Computed values

1. H-covered Si(111), reaction Si2H6(g) + H* → SiH3* + SiH4(g) (exchange with a surface group; the molecule's Si atom gives one of its own H atoms to the leaving group, and takes the surface's) at a surface Si atom, 1.15 nm² cell: rev-vdW-DF2//r²SCAN+rVV10 (remark: not checked against measurements; a higher saddle may lie on the way) activation barrier relative to the adsorbed state 1.63 eV, apparent activation energy (TS relative to the separated reactants) 1.40 eV, reverse activation barrier measured from the adsorbed final state 1.87 eV, E<sub>a</sub>,overall incl. desorption (largest energy increase from any state to a later one) 1.63 eV
2. methylated amorphous SiO2 (a model of SiOCH), with 2.8 Si-CH3 and 1.4 OH per nm², reaction C3H9Si* + NH3 → C3H11NSi + H* at a full inhibitor layer of (dimethylamino)trimethylsilane (bound by SiMe3(NMe2) + H* → SiC3H9* + C2H7N; 0.7 per nm²), 1.45 nm² cell: optB88-vdW//r²SCAN+rVV10 (remark: r2SCAN+rVV10 missed its lab check on layers' densities and losses; one patch of a glass that a learned potential made; the slab may have a lower form) activation energy from the adsorbed state 1.39 eV, apparent barrier (transition state vs. separated reactants) 0.95 eV, reaction energy to the adsorbed products, relative to the separated reactants 0.12 eV, reaction energy from the separated reactants to the separated products 1.12 eV, desorption energy of the gaseous by-product 1.00 eV
3. clean Si(001)-2x1, one subsurface Ge just under the site, reaction PH3(g) → PH2* + H* (dissociative adsorption) at the two atoms of one dimer (bare Si and bare Si), 2.36 nm² cell: rev-vdW-DF2//r²SCAN+rVV10 (remark: r2SCAN+rVV10 missed its lab check on barriers) activation barrier relative to the adsorbed state 0.70 eV, apparent activation energy (TS relative to the separated reactants) -0.46 eV, reverse barrier height E<sub>b</sub>,rev 1.69 eV
4. hydroxylated α-Al2O3(0001), with 15.3 bridging OH per nm², reaction O-H* + AlBr3 → O-AlBr2* + HBr (first ligand exchange), 1.37 nm² cell: HSE06-D3(BJ)//r²SCAN+rVV10 (remark: r2SCAN+rVV10 missed its lab check on barriers) activation barrier relative to the adsorbed state 1.23 eV, apparent activation energy (TS relative to the separated reactants) -2.04 eV, reverse activation barrier measured from the adsorbed final state 0.38 eV, E<sub>a</sub>,overall incl. desorption (largest energy increase from any state to a later one) 1.48 eV
5. chlorinated monoclinic HfO<sub>2</sub>(-111) surface at a Cl coverage of 9.2 nm⁻², ligand transfer Cl* + Sn(acac)2 → acac* + SnCl(acac), which hands acac to a top Hf atom (originally bonded to 4 O and 3 Cl), 1.31 nm² cell: r²SCAN+rVV10 (remark: this method missed its lab check on barriers; a lower path may exist; includes the strain of a crowded layer; the saddle may be that of another motion) activation barrier relative to the adsorbed state 1.13 eV, energy of the transition state relative to the isolated reactants 0.43 eV, E<sub>a</sub>,overall (largest rise from any state to a later one, incl. desorption) 1.13 eV
6. Ge(100)-2×1 with the dangling bond of every dimer atom saturated by one H, etch step (*Ge)2(*GeH)GeH + HCl(g) → (*Ge)2GeHCl + *GeH2 (HCl breaking the Ge-Ge dimer bond), 1.28 nm² cell: HSE06-D3(BJ)//r²SCAN+rVV10 (remark: r2SCAN+rVV10 missed its lab check on barriers; a lower path may exist) activation barrier relative to the adsorbed reactants 1.49 eV, E(TS) − E(separated reactants) 1.29 eV, back-reaction barrier 1.88 eV, overall energy barrier (largest rise from any state to a later one) 1.49 eV
7. bare (100) face of TiN, reaction benzotriazole → C6H5N3* (with its ring open), 1.16 nm² cell: optB88-vdW//r²SCAN+rVV10 (remark: r2SCAN+rVV10 missed its lab check on barriers) activation energy from the adsorbed state 0.21 eV, apparent barrier (transition state vs. separated reactants) -1.32 eV
8. amorphous WO3 with 4.1 OH per nm² (a model of tungsten's native oxide), carrying the product of O-H* + MoO2Cl2 → O-MoO2Cl* + HCl, reaction MoO2Cl* + H2 → MoHOCl(OH)*, 1.46 nm² cell: HSE06-D3(BJ)//r²SCAN+rVV10 (remark: not checked against measurements; one patch of a glass that a learned potential made; the precursor's own reaction is doubtful) activation energy from the adsorbed state 1.80 eV, apparent barrier (transition state vs. separated reactants) 1.75 eV, reaction energy to the adsorbed products, relative to the separated reactants 0.41 eV
9. clean (110) surface of GaAs, reaction PH3(g) → PH2* + H* (dissociative adsorption; PH2 goes to the Ga atom and H to the As atom) at two top atoms that surface each other across a trough (bare Ga and bare As), 1.35 nm² cell: ωB97M-V//r²SCAN+rVV10 (remark: r2SCAN+rVV10 missed its lab check on barriers) activation barrier relative to the adsorbed state 0.92 eV, apparent activation energy (TS relative to the separated reactants) 0.14 eV, reverse barrier height E<sub>b</sub>,rev 0.37 eV
10. δ-phase ZnCl<sub>2</sub>(100), ligand transfer Cl* + HCOOH → HCOO* + HCl, which hands HCOO to a top Zn atom (originally bonded to 4 Cl), 1.82 nm² cell: ωB97M-V//r²SCAN+rVV10 (remark: r2SCAN+rVV10 missed its lab check on barriers; a lower path may exist) activation barrier relative to the adsorbed state 1.21 eV, energy of the transition state relative to the isolated reactants 0.74 eV, reverse reaction barrier with the products still adsorbed 0.75 eV, E<sub>a</sub>,overall (largest rise from any state to a later one, incl. desorption) 1.21 eV
11. hydrogenated amorphous Si network (H<sub>12</sub>Si<sub>108</sub>) in which 10% of the atoms are H, reaction Si-H + H2O → Si-OH + H2 of one molecule with one Si-H bond, mean over 3 typical bonds: PBE0-D3(BJ) on r²SCAN+rVV10 geometries (remark: barely checked against measurements; a learned potential made the glass; probably about 0.2 eV too low, to judge by coupled cluster on molecules) E<sub>TS</sub> − E(lowest state of the molecule beside the bond) 1.25 eV
12. Co(0001) (clean surface), reaction Ru(EtCp)(NC4H4) → C11H12NRu* + H* (by C-H scission; Ru(EtCp)(NC4H4) = (ethylcyclopentadienyl)(pyrrolyl)ruthenium), 0.84 nm² cell: optB88-vdW//r²SCAN+rVV10 (remark: r2SCAN+rVV10 missed its lab check on barriers; a higher saddle may lie on the way; crowded by its periodic images; the adsorbed molecule has a nearly broken bond) activation energy from the adsorbed state 1.33 eV
13. bare Mo(110), reaction MoO2Br2 → MoO2Br2* (between the inhibitors) at a full inhibitor layer of bis(dimethylamino)dimethylsilane (bound by SiMe2(NMe2)2 → SiC6H17N2* + ½ H2; 2.0 per nm²), 1.54 nm² cell: optB88-vdW//r²SCAN+rVV10 (remark: not checked against measurements; the adsorbed precursor is ionized, so this holds only at about one per cell; the inhibitors move aside, over an unknown barrier; the top may be a constrained point on the way into the layer) activation energy from the adsorbed state 0.28 eV
14. beta-Si<sub>3</sub>N<sub>4</sub> (0001) with 6.0 OH and 6.0 NH groups per nm², reaction O-H* + HfCpCl3 → O-Hf(C5H5)Cl2* + HCl (HfCpCl3 = trichloro(cyclopentadienyl)hafnium), 1.50 nm² cell: rev-vdW-DF2//r²SCAN+rVV10 (remark: r2SCAN+rVV10 missed its lab check on barriers; includes a surface proton's move; the slab has a lower form) activation energy from the adsorbed state 1.04 eV
15. H-covered GaP(001)-2×2, reaction GaCH3(g) + H* → GaH(CH3)* (insertion in a surface bond) at a surface P atom, one H on each dimer, 1.18 nm² cell: rev-vdW-DF2//r²SCAN+rVV10 (remark: not checked against measurements) activation barrier relative to the adsorbed state 0.54 eV, apparent activation energy (TS relative to the separated reactants) -0.20 eV, reverse barrier height E<sub>b</sub>,rev 1.24 eV
16. GaN(0001), with three Cl for every four top Ga atoms, etch step *GaCl2 + HF(g) → *GaCl2-F + H (on 1 N) (HF splitting its H-F bond), 1.05 nm² cell: RPBE//r²SCAN+rVV10 (remark: not checked against measurements; a barrierless path may exist; a higher saddle may lie on the way; the polar slab has an unscreened field; the saddle covers only a later part of the step) activation barrier relative to the adsorbed state 1.57 eV, energy of the transition state relative to the isolated reactants 1.82 eV, overall barrier (largest rise from any state to a later one) 1.82 eV
17. otherwise hydrogen-covered (0001) face of 4H-SiC with bilayer steps, reaction SiH2Cl2(g) → SiHCl2* + H* (dissociative adsorption; SiHCl2 goes to the C atom and H to the Si atom) at an atom of a step's edge and the lower terrace's nearest (bare C and bare Si), 2.62 nm² cell: r²SCAN+rVV10 (remark: this method missed its lab check on barriers; a barrierless path may exist; a lower path may exist) activation barrier relative to the adsorbed state 0.05 eV, apparent activation energy (TS relative to the separated reactants) -0.33 eV, reverse barrier height E<sub>b</sub>,rev 2.93 eV, overall energy barrier (largest rise from any state to a later one) 0.05 eV
18. pristine (111) facet of bixbyite-phase In<sub>2</sub>O<sub>3</sub>, etch step CH3F(g) → CH3 (on 1 O) + F (on 2 In) (CH3F breaking its C-F bond), 1.78 nm² cell: RPBE//r²SCAN+rVV10 (remark: not checked against measurements) activation barrier relative to the adsorbed reactants 1.69 eV, E(TS) − E(separated reactants) 1.52 eV, back-reaction barrier 2.85 eV
19. bare W(110), reaction SiH3(NiPr2) → SiH3* + NiPr2* (SiH3(NiPr2) = (diisopropylamino)silane), 1.13 nm² cell: optB88-vdW//r²SCAN+rVV10 (remark: r2SCAN+rVV10 missed its lab check on barriers) activation energy from the adsorbed state 0.59 eV, apparent barrier (transition state vs. separated reactants) -2.41 eV
20. otherwise clean Si<sub>0.25</sub>Ge<sub>0.75</sub>(001)-(2×1), reaction H* + H* → H2(g) (recombinative desorption) at neighbouring atoms of two dimers in one row (Si-H and Si-H), 2.51 nm² cell: rev-vdW-DF2//r²SCAN+rVV10 (remark: r2SCAN+rVV10 missed its lab check on barriers; one random arrangement of the alloy) forward activation energy 1.84 eV, reverse activation barrier measured from the adsorbed final state 0.39 eV
21. Cu(111) (clean surface), reaction C6H6N* + NH3 → aniline + NH2* at a full inhibitor layer of aniline (bound by aniline → C6H6N* + ½ H2; 5.4 per nm²), 1.48 nm² cell: rev-vdW-DF2//r²SCAN+rVV10 (remark: r2SCAN+rVV10 missed its lab check on layers' densities and losses; the reference surface relaxed to a lower form) activation energy from the adsorbed state 0.78 eV, apparent barrier (transition state vs. separated reactants) 0.71 eV, reaction energy to the adsorbed products, relative to the separated reactants -0.26 eV, reaction energy from the separated reactants to the separated products 0.26 eV, desorption energy of the gaseous by-product 0.52 eV
22. hydroxylated monoclinic ZrO2(001), with 7.5 bridging OH per nm², reaction O-Hf(NMe2)3* + H2O → O-Hf(NMe2)2(OH)* + HNMe2 (co-reactant's ligand exchange; following O-H* + Hf(NMe2)4 → O-Hf(NMe2)3* + HNMe2; the grafted Hf is bonded to two O and one OH of the surface), 1.07 nm² cell: HSE06-D3(BJ)//r²SCAN+rVV10 (remark: r2SCAN+rVV10 missed its lab check on barriers) activation energy from an intermediate 0.30 eV, apparent activation energy (TS relative to the separated reactants) -0.81 eV, reverse reaction barrier measured from an intermediate 0.47 eV, E<sub>a</sub>,overall incl. desorption (largest energy increase from any state to a later one) 1.08 eV